| Crystal | System | Method | Remark | ¹⁷O quadrupole coupling C_Q (eQV_zz/h) [MHz] | Quadrupolar asymmetry parameter ηQ |
|---|---|---|---|---|---|
| amorphous indium gallium oxide with an atomic In:Ga ratio of 1:5 | O atom (bonded to 1 In and 2 Ga at 1.84 to 2.09 Å), sample 1, generated by quenching, no defect introduced | r2SCAN meta-GGA | such values missed their lab check; a learned potential made the glass | 5.11 | 0.44 |